DFT results

At the r2SCAN level, an O atom (bonded to 2 In and 1 Ga at 1.89 to 2.22 Å) in underdense amorphous InGaZnO4 of density 5.24 g/cm³ (defect-free, quenched sample 1) (remark: such values missed their lab check; a learned potential made the glass) shows a C_Q(¹⁷O) of 5.34 MHz and an electric-field-gradient (EFG) asymmetry η of 0.25.
According to r2SCAN, an O atom (bonded to 2 In and 1 Ga; 3.42 Å from the defect) at interstitial H (charge -1; as H on metal; nearest metals Zn at 1.5 Å, Ga at 2.1 Å, In at 2.6 Å, In at 3.2 Å and Ga at 3.5 Å) in amorphous mixed oxide of indium, gallium and zinc in the atomic proportions 2:1:1 (remark: such values missed their lab check; a learned potential made the glass; usually not the lowest form at this charge) has a C_Q(¹⁷O) of 4.79 MHz and an electric-field-gradient (EFG) asymmetry η of 0.34.
According to LAK on r2SCAN geometries, an O atom (bonded to 3 Ga; to 3 Ga and 1 Zn without the defect; 2.71 Å from the defect) at an O vacancy holding one H (charge -1; as H on metal; the missing O was bonded to 3 Ga and 1 Zn; nearest metals Ga at 2.0 Å, Ga at 2.2 Å, Ga at 2.4 Å, Zn at 2.4 Å and Ga at 3.0 Å) in amorphous In-Ga-Zn oxide (In:Ga:Zn = 1:3:2) (remark: such values missed their lab check; a learned potential made the glass; it may ionize in a larger cell; metals trap two of the electrons, and in HSE06 such forms are almost never as stable as charge +1; includes a lasting rearrangement of the glass; the sign means little, as η is near 1) has a C_Q(¹⁷O) of -3.35 MHz.
According to HSE06 on r2SCAN geometries, an O atom (bonded to 3 In; 3.96 Å from the defect) at interstitial H (charge -1; as H on metal; nearest metals In at 2.0 Å, In at 2.0 Å, In at 2.6 Å, In at 2.8 Å and In at 3.4 Å) in glassy In2O3 (remark: such values missed their lab check; a learned potential made the glass; usually not the lowest form at this charge) has a C_Q(¹⁷O) of 3.82 MHz.
At the LAK on r2SCAN geometries level, an O atom (bonded to 2 In and 1 Ga; 3.76 Å from the defect) at interstitial H (charge +1; as a hydroxyl; nearest metals Zn at 2.4 Å, Zn at 2.4 Å, In at 2.6 Å, Zn at 2.8 Å and Zn at 2.9 Å) in amorphous mixed oxide of indium, gallium and zinc in the atomic proportions 3:1:1 (remark: such values missed their lab check; a learned potential made the glass) shows a C_Q(¹⁷O) of -3.63 MHz.
According to r2SCAN, an O atom (bonded to 4 In; 3.70 Å from the defect) at interstitial H (charge -1; as a hydroxyl; nearest metals In at 2.4 Å, In at 2.5 Å, In at 2.5 Å, In at 2.6 Å and In at 3.1 Å) in amorphous mixed oxide of indium, gallium and zinc in the atomic proportions 10:1:1 (remark: such values missed their lab check; a learned potential made the glass; it may ionize in a larger cell; metals trap two of the electrons, and in HSE06 such forms are almost never as stable as charge +1; includes a lasting rearrangement of the glass) has a C_Q(¹⁷O) of 2.29 MHz and an electric-field-gradient (EFG) asymmetry η of 0.34.
According to r2SCAN, an O atom (of a hydroxyl; neighbours Ga at 1.96 Å (which has 5 O), In at 2.09 Å (6 O); H at 1.008 Å; 1.01 Å from the defect) at interstitial H (charge +1; as a hydroxyl; nearest metals Ga at 2.5 Å, Ga at 2.7 Å, In at 2.7 Å, In at 2.7 Å and Ga at 2.8 Å) in amorphous InGaO_x (In/Ga = 1/1) (remark: such values missed their lab check; a learned potential made the glass; the sign means little, as η is near 1) has a C_Q(¹⁷O) of -4.60 MHz and an electric-field-gradient (EFG) asymmetry η of 0.97.
At the r2SCAN with semicore states level, an O atom (bonded to 1 In and 2 Ga at 1.83 to 2.08 Å) in amorphous mixed oxide of indium, gallium and zinc in the atomic proportions 1:2:1 (defect-free, quenched sample 4) (remark: such values missed their lab check; a learned potential made the glass) shows a C_Q(¹⁷O) of 5.89 MHz.
At the r2SCAN level, an O atom (bonded to 3 In and 1 Zn; 3.33 Å from the defect) at interstitial H (charge -1; as H on metal; nearest metals Zn at 1.7 Å, Zn at 1.7 Å, Ga at 2.5 Å, Zn at 3.0 Å and Ga at 3.2 Å) in amorphous In-Ga-Zn oxide (In:Ga:Zn = 1:1:2) (remark: such values missed their lab check; a learned potential made the glass; usually not the lowest form at this charge) shows a C_Q(¹⁷O) of -2.61 MHz and an electric-field-gradient (EFG) asymmetry η of 0.75.
At the r2SCAN level, an O atom (bonded to 1 In and 2 Zn; to 2 In and 2 Zn without the defect; 2.76 Å from the defect) at interstitial H (charge -1; as a hydroxyl; nearest metals In at 2.7 Å, In at 2.8 Å, In at 2.8 Å, Ga at 2.9 Å and Zn at 3.3 Å) in amorphous mixed oxide of indium, gallium and zinc in the atomic proportions 3:1:2 (remark: such values missed their lab check; a learned potential made the glass; it may ionize in a larger cell; metals trap two of the electrons, and in HSE06 such forms are almost never as stable as charge +1) shows a C_Q(¹⁷O) of 2.75 MHz and an electric-field-gradient (EFG) asymmetry η of 0.79.
At the r2SCAN level, an O atom (bonded to 3 In and 1 Ga; 3.59 Å from the defect) at an O vacancy (charge 0; the missing O was bonded to 2 In and 1 Ga; nearest metals In at 1.7 Å, In at 1.8 Å, Ga at 2.4 Å, In at 3.0 Å and Ga at 3.4 Å) in amorphous mixed oxide of indium, gallium and zinc in the atomic proportions 3:2:1 (remark: such values missed their lab check; a learned potential made the glass) shows a C_Q(¹⁷O) of -2.21 MHz and an electric-field-gradient (EFG) asymmetry η of 0.66.
According to r2SCAN, an O atom (bonded to 2 In and 1 Ga; 3.63 Å from the defect) at interstitial H (charge -1; as a hydroxyl; nearest metals In at 2.6 Å, Ga at 2.7 Å, In at 2.8 Å, In at 2.9 Å and In at 2.9 Å) in amorphous mixed oxide of indium, gallium and zinc in the atomic proportions 2:2:1 (remark: such values missed their lab check; a learned potential made the glass; the structure isn't a minimum in HSE06; metals trap two of the electrons, and in HSE06 such forms are almost never as stable as charge +1; includes a lasting rearrangement of the glass) has a C_Q(¹⁷O) of 5.47 MHz and an electric-field-gradient (EFG) asymmetry η of 0.46.